MgSiB4 (space group Immm)
functional: DFT-PBEsol
D(E) averaged from about 0.4 eV below to about 0.4 eV above E_F: 0.154 states/eV per atom
total-energy difference E − E(ordered P6/mmm): -12.69 meV per atom

Ta4ReTe10 (space group Cm), -1% biaxial strain in the (001) plane
functional: optPBE-vdW
D(E) averaged from about 0.4 eV below to about 0.4 eV above E_F: 0.525 states/eV per atom

intermetallic Li5MnPt6 (space group Immm), antiferromagnetic order between adjacent (001) planes
functional: DFT-r2SCAN
D(E) averaged from about 0.4 eV below to about 0.4 eV above E_F: 0.407 states/eV per atom
maximum local spin moment: 3.844 μB

intermetallic Fe2Co2Cu5Au3 (space group Cm), (001)-plane biaxial strain: -1.5%
functional: optB88-vdW
D(E) averaged from about 0.4 eV below to about 0.4 eV above E_F: 0.634 states/eV per atom
spin polarisation near the Fermi level: -53.93 %
maximum local spin moment: 2.731 μB

Cu3AsTe4 (space group Pmn21), (001) biaxial strain, ε_∥ = +1.5%, ε_⊥ = 0
functional: PBEsol+D3
D(E) averaged from about 0.4 eV below to about 0.4 eV above E_F: 0.522 states/eV per atom

Mo4ZrSTe9 (space group Cm)
functional: r²SCAN+rVV10
D(E) averaged from about 0.4 eV below to about 0.4 eV above E_F: 0.329 states/eV per atom

Na3Tl3Ga2N6 (sodium thallium gallium nitride) (space group P-6), using the Na3In3Ga2N6 cell parameters
functional: DFT-PBEsol
D(E) averaged from about 0.4 eV below to about 0.4 eV above E_F: 0.503 states/eV per atom

intermetallic Fe3Ir2PdNi6 (space group Pmm2)
functional: HSEsol
D(E) averaged from about 0.4 eV below to about 0.4 eV above E_F: 0.276 states/eV per atom
spin polarisation near the Fermi level: 5.98 %
maximum local spin moment: 3.561 μB